r²SCAN+rVV10 gives Ba₂Au₂Bi (No. 71) a field gradient Vzz (Au) of 37.2 ×10²¹ V/m² and a field gradient's asymmetry (Au) of 0.35.

r2SCAN gives LaAu₂ (No. 191) a field gradient Vzz (La) of 2.97 ×10²¹ V/m², a quadrupole coupling size (La) of 14.8 MHz, a highest NQR line (La) of 3.17 MHz, a field gradient Vzz (Au) of 35.6 ×10²¹ V/m² and a field gradient's asymmetry (Au) of 0.00.

r2SCAN gives BaCa₂IrO₅ (No. 71) a field gradient Vzz (Ir) of 13.6 ×10²¹ V/m², a field gradient's asymmetry (Ir) of 0.13, a quadrupole coupling size (Ir) of 268 MHz and a highest NQR line (Ir) of 135 MHz.

r2SCAN gives TiIrGe (No. 62) a field gradient Vzz (Ir) of -6.08 ×10²¹ V/m² and a field gradient's asymmetry (Ir) of 0.61.

r2SCAN predicts that YIrPtGe₂ (No. 129) has a field gradient Vzz (Ir) of 4.50 ×10²¹ V/m², a field gradient's asymmetry (Ir) of 0.00, a quadrupole coupling size (Ir) of 88.8 MHz and a highest NQR line (Ir) of 44.4 MHz.

r2SCAN predicts that BaCa₂Ga (No. 123) has a field gradient Vzz (Ba) of -10.1 ×10²¹ V/m², a quadrupole coupling size (Ba) of 57.9 MHz, a highest NQR line (Ba) of 29.0 MHz, a field gradient Vzz (Ca) of 0.33 ×10²¹ V/m², a quadrupole coupling size (Ca) of 0.323 MHz and a highest NQR line (Ca) of 0.069 MHz.

r2SCAN gives LuIrSi (Pnma) a field gradient Vzz (Ir) of -15.6 ×10²¹ V/m² and a field gradient's asymmetry (Ir) of 0.80.

r2SCAN gives SrRhF₆ (No. 2) a field gradient Vzz (Sr) of -2.90 ×10²¹ V/m², a field gradient's asymmetry (Sr) of 0.50, a quadrupole coupling size (Sr) of 21.4 MHz, a highest NQR line (Sr) of 3.49 MHz, a field gradient Vzz (Rh) of -23.4 ×10²¹ V/m² and a field gradient's asymmetry (Rh) of 0.05.

r2SCAN predicts that MnPt₂Zn₆ (No. 12) has a field gradient Vzz (Pt) of -2.68 ×10²¹ V/m² and a field gradient's asymmetry (Pt) of 0.62.

r²SCAN+rVV10 gives α-HgI2 (P42/nmc) a field gradient Vzz (Hg) of -3.22 ×10²¹ V/m², a field gradient's asymmetry (Hg) of 0.00, a quadrupole coupling size (Hg) of 30.2 MHz and a highest NQR line (Hg) of 15.1 MHz.

r2SCAN gives LaMgCoGe2 (I-4m2) a field gradient Vzz (Ge) of 10.4 ×10²¹ V/m², a field gradient's asymmetry (Ge) of 0.29, a quadrupole coupling size (Ge) of 49.1 MHz and a highest NQR line (Ge) of 8.13 MHz.

r2SCAN predicts that Y₂AlSi (No. 26) has a field gradient Vzz (Al) of 1.26 ×10²¹ V/m², a field gradient's asymmetry (Al) of 0.87, a quadrupole coupling size (Al) of 4.48 MHz, a highest NQR line (Al) of 1.21 MHz and a field gradient's asymmetry (Si) of 0.10.

r2SCAN gives NaBiHgF₆ (No. 143) a field gradient Vzz (Hg) of 0.99 ×10²¹ V/m², a field gradient's asymmetry (Hg) of 0.00, a quadrupole coupling size (Hg) of 9.23 MHz and a highest NQR line (Hg) of 4.61 MHz.

r2SCAN predicts that FePd₆Au₂ (No. 12) has a field gradient Vzz (Au) of -5.82 ×10²¹ V/m², a field gradient's asymmetry (Au) of 0.16, a quadrupole coupling size (Au) of 77.0 MHz and a highest NQR line (Au) of 38.6 MHz.

r2SCAN predicts that Zr4IrZn3 (Pmmm) has a field gradient Vzz (Ir) of 13.1 ×10²¹ V/m², a field gradient's asymmetry (Ir) of 0.71, a quadrupole coupling size (Ir) of 258 MHz and a highest NQR line (Ir) of 140 MHz.

r2SCAN predicts that LaIr₂In₇ (No. 139) has a field gradient Vzz (Ir) of -4.18 ×10²¹ V/m² and a field gradient's asymmetry (Ir) of 0.00.

r2SCAN gives La₂IrPt₄Ga₃ (No. 115) a field gradient Vzz (Ir) of -5.63 ×10²¹ V/m² and a field gradient's asymmetry (Ir) of 0.00.

r2SCAN gives Ba₃Au (No. 123) a field gradient Vzz (Au) of -1.38 ×10²¹ V/m², a field gradient's asymmetry (Au) of 0.00, a quadrupole coupling size (Au) of 18.3 MHz and a highest NQR line (Au) of 9.16 MHz.

r2SCAN predicts that LaPt₂In₃ (No. 191) has a field gradient Vzz (Pt) of -4.86 ×10²¹ V/m² and a field gradient's asymmetry (Pt) of 0.00.

r2SCAN gives Ni₂IrPdAl₄ (No. 166) a field gradient Vzz (Ir) of -1.69 ×10²¹ V/m², a field gradient's asymmetry (Ir) of 0.00, a quadrupole coupling size (Ir) of 33.4 MHz and a highest NQR line (Ir) of 16.7 MHz.

r2SCAN predicts that Zr₆AuC₄ (No. 63) has a field gradient Vzz (Au) of 27.3 ×10²¹ V/m², a field gradient's asymmetry (Au) of 0.91, a quadrupole coupling size (Au) of 361 MHz and a highest NQR line (Au) of 204 MHz.

r²SCAN+rVV10 gives CuAuTe2 (I-42d) a field gradient Vzz (Au) of 4.74 ×10²¹ V/m² and a field gradient's asymmetry (Au) of 0.00.

r2SCAN gives PdAgAuSn2 (P4/nmm) a field gradient Vzz (Au) of -15.0 ×10²¹ V/m², a field gradient's asymmetry (Au) of 0.00, a quadrupole coupling size (Au) of 198 MHz and a highest NQR line (Au) of 99.2 MHz.

r2SCAN predicts that LaCu₂Au (No. 63) has a field gradient Vzz (Au) of 21.5 ×10²¹ V/m², a field gradient's asymmetry (Au) of 0.01, a quadrupole coupling size (Au) of 284 MHz and a highest NQR line (Au) of 142 MHz.